Simulation summary

amorphous Si₃N₄ with 4.3×10¹⁴ cm⁻² NH₂ and 4.3×10¹⁴ cm⁻² NH, reaction NH2* + benzaldehyde → N=C7H6* + H2O, in-plane cell area 1.16 nm², pressure of the gas 10 Pa / transition-state theory on r2SCAN+rVV10 (remark: this method missed its lab check on sticking probabilities; its edge-sharing tetrahedra may be unusually reactive; one patch of a glass that a learned potential made; the saddle may be that of another motion; the slab has a lower form; with estimated vibrations) / log10 of the pre-exponential factor for the reaction from the adsorbed state in s⁻¹ at 250 °C 9.9 / lg(k/s⁻¹) for the reaction starting from the adsorbed state, 250 °C -5.2
a-SiO₂ slab with 4.1 surface OH per nm², reaction O-[C3H9Si]* + TaCl5 → O-TaCl4* + [C3H9Si]Cl at a full inhibitor layer of (dimethylamino)trimethylsilane (bound by SiMe3(NMe2) + H* → SiC3H9* + C2H7N; 2.8 per nm²), less one molecule per cell,, in-plane cell area 1.45 nm², pressure of the gas 10 Pa / transition-state theory on r2SCAN+rVV10 (remark: not checked against measurements; one patch of a glass that a learned potential made; the slab has a lower form; with estimated vibrations) / log10 of the pre-exponential factor for the reaction from the adsorbed state in s⁻¹ at 400 °C 13.2 / lg(k/s⁻¹) for the reaction starting from the adsorbed state, 400 °C -0.4
bare Cu(110), reaction Hf(NMe2)4 → C8H23HfN4* + H* (by C-H scission; Hf(NMe2)4 = tetrakis(dimethylamido)hafnium) at a full inhibitor layer of butanethiol (bound by BuSH → C4H9S* + ½ H2; 5.6 per nm²), 1.08 nm² cell, gas at 10 Pa / transition-state theory on r2SCAN+rVV10 (remark: not checked against measurements; a surface atom is drawn up, over an unknown barrier; from a constrained structure, not a true saddle; the inhibitors move aside, over an unknown barrier; with estimated vibrations) / log10 of the pre-exponential factor for the reaction from the adsorbed state in s⁻¹ at 250 °C 9.9 / lg(k/s⁻¹) for the reaction starting from the adsorbed state, 250 °C -22.8
Ru (0001), bare, reaction [C4H9S]* + Ti(NMe2)4 → NMe2* + [C4H9S]Ti(NMe2)3 (Ti(NMe2)4 = tetrakis(dimethylamido)titanium) at a full inhibitor layer of butanethiol (bound by BuSH → C4H9S* + ½ H2; 5.7 per nm²), less one molecule per cell,, in-plane cell area 1.57 nm², pressure of the gas 10 Pa / transition-state theory on r2SCAN+rVV10 (remark: not checked against measurements; from a constrained structure, not a true saddle; with estimated vibrations) / log10 of the pre-exponential factor for the reaction from the adsorbed state in s⁻¹ at 250 °C 8.1 / lg(k/s⁻¹) for the reaction starting from the adsorbed state, 250 °C -29.0
amorphous HfO₂ (OH density 6.7 nm⁻²) with MoF₆ dissociatively chemisorbed as MoF₅* and F* (the Mo atom having extracted one surface O in the relaxed product), reaction MoOF5* + H2 → MoHF5(OH)*, in-plane cell area 1.19 nm², pressure of the gas 10 Pa / transition-state theory on r2SCAN+rVV10 (remark: not checked against measurements; one patch of a glass that a learned potential made; the precursor's own reaction is doubtful; with estimated vibrations) / log10 of the pre-exponential factor for the reaction from the adsorbed state in s⁻¹ at 250 °C 11.9 / lg(k/s⁻¹) for the reaction starting from the adsorbed state, 250 °C -6.9
amorphous Al2O3 with 7.2 OH per nm², reaction O-[C3H9Si]* + Ru(EtCp)2 → O-Ru(EtCp)* + [C3H9Si]EtCp (Ru(EtCp)2 = bis(ethylcyclopentadienyl)ruthenium) at a full inhibitor layer of (dimethylamino)trimethylsilane (bound by SiMe3(NMe2) + H* → SiC3H9* + C2H7N; 2.7 per nm²), less one molecule per cell,, 1.11 nm² cell, gas at 10 Pa / transition-state theory on r2SCAN+rVV10 (remark: not checked against measurements; one patch of a glass that a learned potential made; the slab has a lower form; with estimated vibrations) / log10 of the pre-exponential factor for the reaction from the adsorbed state in s⁻¹ at 250 °C 11.9 / lg(k/s⁻¹) for the reaction starting from the adsorbed state, 250 °C -23.0
W (110), bare, reaction C5H13O2Si* + H2O → C5H14O3Si + H* at a full inhibitor layer of trimethoxy(propyl)silane (bound by Si(nPr)(OMe)3 → SiC5H13O2* + CH2O* + ½ H2; 2.0 per nm²), in-plane cell area 1.48 nm², pressure of the gas 10 Pa / transition-state theory on r2SCAN+rVV10 (remark: this method missed its lab check on layers' densities and losses; a lower path may exist; other bonds change too; the reference surface relaxed to a lower form; with estimated vibrations) / log10 of the pre-exponential factor for the reaction from the adsorbed state in s⁻¹ at 250 °C 13.4 / lg(k/s⁻¹) for the reaction starting from the adsorbed state, 250 °C 2.3
bare TiN(100), reaction Mo(cht)(CO)3 → C10H7MoO3* + H* (by C-H scission, on the surface's metal atoms; Mo(cht)(CO)3 = tricarbonyl(cycloheptatriene)molybdenum) at a full inhibitor layer of butylphosphonic acid (bound by BuPO3H2 → PC4H10O3* + ½ H2; 5.6 per nm²), less one molecule per cell,, 1.78 nm² cell, gas at 10 Pa / transition-state theory on r2SCAN+rVV10 (remark: not checked against measurements; from a constrained structure, not a true saddle; its electronic state is in doubt; with estimated vibrations) / log10 of the pre-exponential factor for the reaction from the adsorbed state in s⁻¹ at 250 °C 10.8 / lg(k/s⁻¹) for the reaction starting from the adsorbed state, 250 °C -29.3
Cu₂O(100) with 5.6 bridging OH/nm² (model of native copper oxide), reaction BuPO3H2 → O2P(OH)Bu* + H* (by O-H scission; BuPO3H2 = butylphosphonic acid), in-plane cell area 1.43 nm², pressure of the gas 10 Pa / transition-state theory on r2SCAN+rVV10 (remark: this method missed its lab check on sticking probabilities; a lower path may exist; with estimated vibrations) / log10 of the pre-exponential factor for the reaction from the adsorbed state in s⁻¹ at 250 °C 12.8 / lg(k/s⁻¹) for the reaction starting from the adsorbed state, 250 °C 7.8
Mo (110), bare, reaction Mo(PhEt)2 → Mo(PhEt)* + PhEt* (Mo(PhEt)2 = bis(ethylbenzene)molybdenum) at a full inhibitor layer of butanethiol (bound by BuSH → C4H9S* + ½ H2; 5.9 per nm²), in-plane cell area 1.54 nm², pressure of the gas 10 Pa / transition-state theory on r2SCAN+rVV10 (remark: not checked against measurements; a surface atom is drawn up, over an unknown barrier; from a constrained structure, not a true saddle; the top may be a constrained point on the way into the layer; with estimated vibrations) / log10 of the pre-exponential factor for the reaction from the adsorbed state in s⁻¹ at 250 °C 12.5 / lg(k/s⁻¹) for the reaction starting from the adsorbed state, 250 °C -77.7